DFT results

According to HSE06 hybrid DFT, monoclinic Al3GaN3As (Cm, monoclinic) has an average volume per atom of 13.1 Å^3/atom.
According to BEEF-vdW, monoclinic SrZrAs2O8 (C2/m, monoclinic) (pressure: 12 GPa) has an average volume per atom of 13.0 Å^3/atom.